Computed values

Within r2SCAN-L, Ba2CaB2Se5S (#1) (remark: doubtful: it includes the strain energy of another functional's geometry) is found to have an enthalpy of mixing ΔH_mix from the C2/m end members Ba2CaB2S6 and Ba2CaB2Se6 of 1.743 meV/atom.
Within DFT (r2SCAN), Ba2CaB2Se3S3 (P1) is found to have an enthalpy of mixing ΔH_mix from the C2/m end members Ba2CaB2S6 and Ba2CaB2Se6 of 3.857 meV/atom.